Calculated properties

* Hf3ZrNb2N6 in P-3m1: WC enthalpy of formation -1.93 eV/atom
* CdCuO2 in P4/mmm: PBE+D3(BJ) enthalpy of formation -0.71 eV/atom
* MgO<sub>10</sub>ZnZr<sub>4</sub> in Amm2: PBE enthalpy of formation -3.04 eV/atom
* Ba<sub>5</sub>CoCr<sub>4</sub>O<sub>14</sub> in P-3m1: PBE+U enthalpy of formation -2.55 eV/atom